DFT results

| Crystal | Case | Theory | Remark | Result |
|---|---|---|---|---|
| hydroxylated monoclinic HfO2(-111), with 2.3 terminal OH and 2.3 bridging OH per nm² | surface Hf atom (bonded to 6 O and H; 1.7 Å below the adsorbate-free surface's top heavy atom) beside reacted Ta(NMe2)5 (turned into C10H31N5Ta (with H from the slab, on Hf and O)), coverage 0.76 per nm² | PBEsol ΔSCF on r2SCAN+rVV10 geometries | its lab check passed, but had no case like this; its calibration, in a metal, may not carry over; other products may be lower; less sure, as electrons probably drifted into a level that the hole pulls down; less sure for a transition metal in a compound | Hf 4f7/2 core ionization energy (relative to the vacuum level of the surface with no adsorbate, calibrated using one experimental peak) 21.10 eV |
| amorphous InGaZnO4 with 6.9 OH per nm² | Hf atom (in C6H18HfN3; bonded to 3 N, and to 2 O of the surface) of the adsorbed product of the step O-H* + Hf(NMe2)4 → O-Hf(NMe2)3* + HNMe2, coverage 0.86 per nm² | PBEsol ΔSCF on r2SCAN+rVV10 geometries | its lab check passed, but had no case like this; one small patch, and a learned potential made the glass; the surface is metastable, as it has a lower form; its calibration, in a metal, may not carry over; the product may have lower forms; less sure for a transition metal in a compound | Hf 4f7/2 core ionization energy (relative to the vacuum level of the surface with no adsorbate, calibrated using one experimental peak) 19.93 eV |
| a-Si3N4 with 4.3 NH2 sites and 4.3 NH sites per nm² of surface | Hf atom (bonded to 4 O, and to 2 N of the surface) of intact adsorbed Hf(OMe)4, coverage 0.86 per nm² | PBEsol ΔSCF on r2SCAN+rVV10 geometries | its lab check passed, but had no case like this; one small patch, and a learned potential made the glass; the surface is metastable, as it has a lower form; its calibration, in a metal, may not carry over; less sure for a transition metal in a compound | Hf 4f7/2 core ionization energy (relative to the vacuum level of the surface with no adsorbate, calibrated using one experimental peak) 20.01 eV |
| Si(111)–OH (one Si–OH bond on each surface Si) | Hf atom (in Cl3Hf; bonded to 3 Cl, and to 3 O of the surface) of the adsorbed product of the step O-H* + HfCl4 → O-HfCl3* + HCl, coverage 0.87 per nm² | PBEsol ΔSCF on r2SCAN+rVV10 geometries | its lab check passed, but had no case like this; an idealized termination; its calibration, in a metal, may not carry over; the product may have lower forms; less sure, as electrons probably drifted into a level that the hole pulls down; less sure for a transition metal in a compound | Hf 4f7/2 core ionization energy (relative to the vacuum level of the surface with no adsorbate, calibrated using one experimental peak) 20.94 eV |
| dried amorphous SiO2, with strained, exposed Si and 1.4 free OH per nm² | Hf atom (in C11H13Hf; bonded to 11 C, and to O of the surface) of reacted HfCp2Me2 (split into C11H13Hf (on O) and CH3 (on Si)), coverage 0.69 per nm² | r2SCAN ΔSCF on r2SCAN+rVV10 geometries | its lab check passed, but had no case like this; one small patch, and a learned potential made the glass; the surface is metastable, as it has a lower form; its calibration, in a metal, may not carry over; other products may be lower; less sure for a transition metal in a compound | Hf 4f7/2 core ionization energy (relative to the vacuum level of the surface with no adsorbate, calibrated using one experimental peak) 21.38 eV |
| bare, unpassivated (100) TiN | Hf atom (in Cl2Hf; bonded to 2 Cl, and to N of the surface) of the adsorbed product of the step HfCl3* → HfCl2* + Cl* (earlier: HfCl4 dissociates at its bond to Cl), coverage 0.86 per nm² | PBEsol ΔSCF on r2SCAN+rVV10 geometries | its lab check passed, but had no case like this; its calibration, in a metal, may not carry over; the product may have lower forms; less sure for a transition metal in a compound | Fermi-referenced Hf 4f7/2 XPS binding energy calibrated to a single measured peak 15.04 eV |
| monoclinic ZrO2(-111) hydroxylated to 4.5 bridged OH groups/nm² | Hf atom (in C7H12HfNO; bonded to O, N and 5 C, and to 2 O of the surface) of the adsorbed product of the step O-Hf(C5H5)(NMe2)2* + H2O → O-Hf(C5H5)(NMe2)(OH)* + HNMe2 (earlier: HfCp(NMe2)3 binds at O-H and loses NMe2 as HNMe2), coverage 0.75 per nm² | HSE06 ΔSCF on r2SCAN+rVV10 geometries | its lab check passed, but had no case like this; its calibration, in a metal, may not carry over; the product may have lower forms; less sure for a transition metal in a compound | Hf 4f7/2 core ionization energy (relative to the vacuum level of the surface with no adsorbate, calibrated using one experimental peak) 20.74 eV |